MgAu5Ag2 (#139) was studied in HSE06, where its density of states within about 0.2 eV of the Fermi level equals 0.218 states/eV per atom.
Within GFN1-xTB (tight binding), NbWSe4 (#8) is found to have a density of states within about 0.2 eV of the Fermi level of 0.651 states/eV per atom, a shear modulus (Hill average) of 33.82 GPa, a Young's modulus (Hill average) of 86.70 GPa and a Poisson's ratio (Hill average) of 0.282.
WTa2S4Se2 (#187) (-3% biaxial strain in the (0001) plane) was studied in r2SCAN-L, where its density of states within about 0.2 eV of the Fermi level equals 0.548 states/eV per atom.
Within HSE06, Ba2In (#189) (remark: doubtful) is found to have a density of states within about 0.2 eV of the Fermi level of 0.954 states/eV per atom.
Within MGGAC, LuNi3Si2 (#191) (+1% biaxial strain in the (0001) plane) is found to have a density of states within about 0.2 eV of the Fermi level of 0.597 states/eV per atom.
LaYAgAl (P4mm) was studied in BLYP, where its density of states within about 0.2 eV of the Fermi level equals 0.762 states/eV per atom and its mean Fermi velocity equals 3.005 10⁵ m/s.
Within r2SCAN-L, Mn2CoAl3 (#123) (+3% biaxial strain in the (001) plane) is found to have a density of states within about 0.2 eV of the Fermi level of 0.517 states/eV per atom, a spin polarisation near the Fermi level of -58.72 % and a largest spin moment on one atom of 2.057 μB.
Within r2SCAN, Ti2TaNi (Ama2) is found to have a density of states within about 0.2 eV of the Fermi level of 0.844 states/eV per atom.
LaCrSi (#129) was studied in r2SCAN, where its density of states within about 0.2 eV of the Fermi level equals 0.409 states/eV per atom, its spin polarisation near the Fermi level equals -10.07 % and its largest spin moment on one atom equals 2.785 μB.
Within r2SCAN, In2Al2PAs3 (Cmmm) (at 8 GPa) is found to have a density of states within about 0.2 eV of the Fermi level of 0.411 states/eV per atom.
Co2Pt2PdNi (#99) (-0.75% biaxial strain in the (001) plane) was studied in AM05, where its density of states within about 0.2 eV of the Fermi level equals 1.092 states/eV per atom, its spin polarisation near the Fermi level equals -60.52 % and its largest spin moment on one atom equals 1.859 μB.
Within r2SCAN, Mg5Zr3 (#139) (-3% biaxial strain in the (001) plane) is found to have a density of states within about 0.2 eV of the Fermi level of 0.872 states/eV per atom, an energy relative to the unstrained cell of 7.768 meV/atom and a mean in-plane stress, positive in tension of -2.345 GPa.
HfNi2Si2 (#139) (-0.75% uniaxial strain along [100]) was studied in HSE06, where its density of states within about 0.2 eV of the Fermi level equals 0.322 states/eV per atom.
MgCu4Sn-type MgLaNi4 was studied in PBEsol, where its density of states within about 0.2 eV of the Fermi level equals 0.976 states/eV per atom.
Ti2W3 (#166) was studied in HSE06, where its density of states within about 0.2 eV of the Fermi level equals 0.806 states/eV per atom.
Within HSE06+D3(BJ), NbMo2S3Se3 (P3m1) (+1% uniaxial strain along [1-100]) is found to have a density of states within about 0.2 eV of the Fermi level of 0.208 states/eV per atom.
WInOBr4 (#12) (-3% biaxial strain in the (100) plane) was studied in rev-vdW-DF2, where its density of states within about 0.2 eV of the Fermi level equals 0.796 states/eV per atom and its mean in-plane stress, positive in tension equals -5.201 GPa.
Within optB86b-vdW+SOC, Re3S5Se (#156) is found to have a density of states within about 0.2 eV of the Fermi level of 0.873 states/eV per atom.
Within PBEsol, CrPd3 (#139) (at 2.5 GPa) is found to have a density of states within about 0.2 eV of the Fermi level of 1.280 states/eV per atom, a spin polarisation near the Fermi level of 54.97 % and a largest spin moment on one atom of 2.607 μB.
L12 TiCo3 (+2.4% uniaxial strain along [111]) was studied in SOGGA11, where its density of states within about 0.2 eV of the Fermi level equals 1.310 states/eV per atom, its mean Fermi velocity equals 2.108 10⁵ m/s, its spin polarisation near the Fermi level equals -71.40 %, its largest spin moment on one atom equals 1.082 μB, its energy relative to the unstrained cell equals 5.143 meV/atom and its uniaxial stress, positive in tension equals 6.040 GPa.
MgZrPdZn (F-43m) was studied in HSE06, where its density of states within about 0.2 eV of the Fermi level equals 0.376 states/eV per atom and its mean Fermi velocity equals 5.176 10⁵ m/s.
Within HSE06, PbSnZnSe3 (#107) (at 3 GPa) (remark: doubtful: the average over energy may be far from the value at the Fermi level itself, and can even change the other way) is found to have a density of states within about 0.2 eV of the Fermi level of 0.067 states/eV per atom.
Within HSE06, HfTi2Cr2N5 (#160) is found to have a density of states within about 0.2 eV of the Fermi level of 0.168 states/eV per atom, a spin polarisation near the Fermi level of -10.23 % and a largest spin moment on one atom of 2.590 μB.
HfFeH (#51) was studied in HISS, where its density of states within about 0.2 eV of the Fermi level equals 0.154 states/eV per atom, its spin polarisation near the Fermi level equals 82.59 % and its largest spin moment on one atom equals 1.695 μB.